silanol-terminated SiO2 (α-cristobalite, (101) face) with 4.9 single ≡Si–OH sites per nm², O atom (in C12H29O4Zr; bonded to C and Zr; one of 3 alike) of reacted Zr(OiPr)4 (turned into C12H29O4Zr (with H from the slab, on O)), coverage 0.61 × 10¹⁴ cm⁻² by r²SCAN+rVV10 (remark: other products may be lower) → bonded O–C distance 1.40 Å, bonded O–Zr distance 1.95 Å, height along the surface normal, measured from the adsorbate-free slab's topmost heavy atom 3.1 Å
bare Cu(111), O atom (bonded to C and Si, and to Cu of the surface; one of 2 alike) of intact adsorbed Si(OMe)4, coverage 1.14 per nm² by r²SCAN+rVV10 → bonded O–C distance 1.44 Å, bonded O–Si distance 1.64 Å, oxygen–copper bond distance to the surface 2.26 Å, height along the surface normal, measured from the adsorbate-free slab's topmost heavy atom 2.3 Å
hydroxylated wurtzite ZnO(0001) (5.6 bridging OH/nm²), O atom (in C3H9O3Sn; bonded to C and Sn; one of 2 alike) of the adsorbed product of the step O-H* + Sn(OMe)4 → O-Sn(OMe)3* + MeOH, coverage 0.92 × 10¹⁴ cm⁻² by r²SCAN+rVV10 (remark: the slab has an unscreened polarization field; the product may have lower forms) → bonded O–C distance 1.40 Å, bonded O–Sn distance 2.04 Å, height along the surface normal, measured from the adsorbate-free slab's topmost heavy atom 1.7 Å
HfO2(-111) (monoclinic, hydroxylated, 2.3 terminal OH nm⁻² + 2.3 bridging OH nm⁻²), O atom (bonded to C and Hf, and to Hf of the surface; one of 2 alike) of intact adsorbed Hf(OiPr)4, coverage 0.57 × 10¹⁴ cm⁻² by r²SCAN+rVV10 → bonded O–C distance 1.45 Å, bonded O–Hf distance 2.09 Å, oxygen–hafnium bond distance to the surface 2.19 Å, height along the surface normal, measured from the adsorbate-free slab's topmost heavy atom 0.4 Å